With GGA-PBEsol, we obtain for NaAl11N12 [P1] (middle pair) (remark: doubtful: the cell, or its vacuum, may be too small for this result) a pair association energy (negative favors association) of -0.229 eV.
With PET-OMAD-S (machine-learned potential), we obtain for a neutral Mg-on-Sn antisite defect in Mg3Ir2RhSn3 [P-62m] (27-atom cell, from the pure elements) a defect formation energy of 0.4 eV.
Calculations on B substituting for C (site 1 of 4) in Hf7TiC8 [P4/mmm] (1 in 16) with r²SCAN+SOC (remark: doubtful: it includes the strain energy of another functional's geometry) yield a ΔE_sub of 1.4 eV.
With AM05, we obtain for a (110) slab of Pt4AuCu [P4/mmm] (5.9 Å film) a WF of 5.4 eV.
With r²SCAN+rVV10, we obtain for a neutral Se vacancy (site 2 of 4) in Na2B2Se7 [P-1] (44-atom cell, from the pure elements) (remark: doubtful: it includes the strain energy of another functional's geometry) a defect formation energy of 1.0 eV.
With TM, we obtain for Fe3Pt2 [I4/mmm] (remark: doubtful: it includes the strain energy of another functional's geometry) a formation energy from the elements of -0.1 eV per atom.
With HSE06 hybrid DFT, we obtain for a (001) slab of ordered Ge0.4Si0.6 [C2/c] (9.3 Å film, hydrogen-capped) a conduction band minimum below the vacuum level of 3.2 eV.
Calculations on a neutral Ta-on-Ti antisite defect in ordered TiTa2.5Nb0.5 [I4/mmm] (32-atom cell) with HISS yield an average DOS within approximately ±0.4 eV of the Fermi level of 1.156 states/eV per atom.
Calculations on Hf3Ta2S5Se5 [P3m1] with r2SCAN meta-GGA yield an average DOS within approximately ±0.4 eV of the Fermi level of 0.308 states/eV per atom.
With r2SCAN meta-GGA, we obtain for a neutral Sc self-interstitial in CaSc2In9 [P4/mmm] (24-atom cell) a max. displacement of host atoms of 0.825 Å.
Calculations on a (100) slab of Au6Ag2Zn3 [C2/m] (9.2 Å film) with SG4 (remark: doubtful: it includes the strain energy of another functional's geometry) yield a surface formation energy of 1.2 J m-2.
With r²SCAN+SOC, we obtain for a (100) slab of NbSiSb [P4/nmm] (5.4 Å film) a WF of 4.4 eV.
With r²SCAN+rVV10, we obtain for a neutral vacancy on the B sublattice in TaMnB4 [P6/mmm] (48-atom cell, from the pure elements) (remark: doubtful) a defect formation energy of 0.6 eV.
With r2SCAN meta-GGA, we obtain for Sr2CaPdAl3Ge2 [Amm2] an average nearest-neighbor distance around Sr (CN = 15) of 3.406 Å.
With GGA-PBEsol, we obtain for a (001) slab of CuMoO4-III [P-1] (17.4 Å film) (remark: not the ground state) a WF of 6.4 eV.
Calculations on a neutral Ba self-interstitial in Ba2Ag3ZnAl4 [P-4m2] (30-atom cell) with GGA-PBEsol yield an average DOS within approximately ±0.4 eV of the Fermi level of 0.521 states/eV per atom.
With SevenNet-0 (machine-learned potential), we obtain for Au substituting for Mg in Mg2Sn2P3As [C2] (1 in 12) a ΔE_sub of 1.1 eV.
Calculations on O-site As (next to 1 Sn) in K2NiF4-type Ba2SnO4 (1 in 20) with r2SCAN meta-GGA yield a M_tot per cell of 1 μ_B and a max. atomic spin moment m_s of 0.442 μ_B.
With optPBE-vdW, we obtain for the (10-10) surface of Ti3Mo3Ge2Si [P-62m] (18.1 Å film) (remark: doubtful: it includes the strain energy of another functional's geometry) a surface formation energy of 2.1 J m-2.
Calculations on a neutral interstitial H atom in Mn2Ga2S5 [P-3m1] (36-atom cell, from the pure elements) with r²SCAN+rVV10 (remark: not the ground state) yield a defect formation energy of 1.1 eV.
Calculations on O-site Cl in Cs2TeO2F4 [C2/m] (1 in 8) with r²SCAN+D3(BJ)-ATM yield a ΔE_sub of 0.9 eV.
Calculations on a (110) slab of TaPt8 [I4/mmm] (5.9 Å film) with r2SCAN meta-GGA yield a WF of 5.5 eV.
With PBEsol+U, we obtain for a (001) film of CmAs (about 12 Å thick, with Er for the outermost Cm) an average DOS within approximately ±0.2 eV of the Fermi level of 0.788 states/eV per atom, a spin polarization P close to the Fermi level of -66.43 % and a max. atomic spin moment m_s of 6.693 μ_B.
Calculations on Bi substituting for Te (site 5 of 7) in MgCd5HgTe7 [P1] (1 in 14) with HSE06 hybrid DFT yield a calculated largest gap near E_F of 0.907 eV and a calculated E_gap (HOMO-LUMO) of 0.000 eV.